Computed values

Formula	System	Theory	Remark	Result
1L-HfSSe/1L-WSe<sub>2</sub>	-	r2SCAN+rVV10 with HSE06 band edges	this method failed a lab check: barrier for holes	VBO (WSe<sub>2</sub> − HfSSe) 0.929 eV
F-43m InAs(110) on a Fm-3m CsH(100) substrate	-	r2SCAN+rVV10	-	work of interfacial separation 0.46 J/m2; shortest distance across the interface 1.81 Å; interface dipole Δ 1.91 eV
Pt substituting for Ti at the Ti<sub>5</sub>Si<sub>3</sub>(10-11)/Si(001) interface	1.69×10¹⁴ atoms/cm²	DFT-HSE06	another sort of site lies lower; a nearly equal site gives another shift; the contact is strongly strained; an idealized interface; the same calculation in r2SCAN failed its lab check	energy of segregation to the interface from within Ti<sub>5</sub>Si<sub>3</sub> -0.19 eV
Rh<sub>2</sub>Si on top of InAlP<sub>2</sub>(001)	-	r2SCAN with HSE06 band edges	this method failed a lab check: a barrier's change between two contacts on one III–V crystal; this method failed a lab check: a barrier's change between two nitrides or other such compounds on Si or Ge	n-type Schottky barrier height 1.35 eV; p-type Schottky barrier height 0.88 eV
a-LaPO<sub>4</sub> on a 4H-SiC substrate	-	r2SCAN with hybrid band edges	a learned potential made the glass; this method failed a lab check: barrier for electrons	CBO (LaPO<sub>4</sub> − 4H-SiC) 2.459 eV
PdH on top of AlGaN<sub>2</sub>(0001)	-	DFT-r2SCAN	-	specific interfacial energy 0.28 J/m2
Im-3m Mo(110) on an I-42d CuGaS<sub>2</sub>(101) substrate	-	r2SCAN+rVV10	this method failed a lab check: work of separation	work of interfacial separation 2.30 J/m2
P4/nmm Ta2Se(001) on I41/a CaWO4(001)	-	r2SCAN+rVV10	this method failed a lab check: work of separation	work of interfacial separation 0.30 J/m2
I-42d CuAlS<sub>2</sub>(110) on a F-43m ZnS(110) substrate	-	r2SCAN+rVV10	-	work of separation (WoS) 1.39 J/m2; minimum film–substrate interatomic distance 2.28 Å; interface dipole Δ 0.30 eV
β-Al0.25Ga1.75O3/β-In0.25Ga1.75O3 on β-Al0.25Ga1.75O3(010)	-	a dielectric-dependent hybrid + spin-orbit coupling	this method failed a lab check: barrier for holes	VBO (β-Al<sub>0.25</sub>Ga<sub>1.75</sub>O<sub>3</sub> − β-In<sub>0.25</sub>Ga<sub>1.75</sub>O<sub>3</sub>) 0.048 eV
I4/mmm BaO<sub>2</sub>(001) on a Pnnm RuP<sub>2</sub>(101) substrate	-	r2SCAN+rVV10	-	work of interfacial separation 1.02 J/m2; shortest distance across the interface 1.59 Å; interface dipole Δ -0.65 eV
Mg-on-Al or Mg-on-Ga substitutional defect at the interface of Al<sub>0.25</sub>Ga<sub>0.75</sub>N on (0001) GaN	2.85×10¹⁴ atoms/cm²	DFT-r2SCAN	-	energy of segregation to the interface from within GaN 0.00 eV; energy of segregation to the interface from within Al<sub>0.25</sub>Ga<sub>0.75</sub>N -0.07 eV; partition energy E<sub>part</sub> (in Al<sub>0.25</sub>Ga<sub>0.75</sub>N − in GaN) 0.07 eV
LaScO<sub>3</sub>–K<sub>0.5</sub>Na<sub>0.5</sub>NbO<sub>3</sub> heterointerface, (001) orientation, at the in-plane lattice constant of NdScO<sub>3</sub>	-	a dielectric-dependent hybrid + spin-orbit coupling	this method failed a lab check: barrier for electrons	CBO (K<sub>0.5</sub>Na<sub>0.5</sub>NbO<sub>3</sub> − LaScO<sub>3</sub>) -3.081 eV
F-43m GaAs(111)B on a P6<sub>3</sub>mc ZnS(0001)A [4H polytype] substrate	-	r2SCAN+rVV10	-	work of interfacial separation 2.29 J/m2; shortest distance across the interface 2.39 Å; interface dipole Δ 0.45 eV
Pd(001)/YAlO<sub>3</sub>(001) (orthorhombic perovskite structure)	-	r2SCAN+rVV10	-	interfacial distance 1.85 Å
Pnma Sb<sub>2</sub>Se<sub>3</sub>(101) on a P4/nmm LaOCl(001) substrate	-	r2SCAN+rVV10	-	work of interfacial separation 0.24 J/m2; shortest distance across the interface 3.25 Å; interface dipole Δ -0.36 eV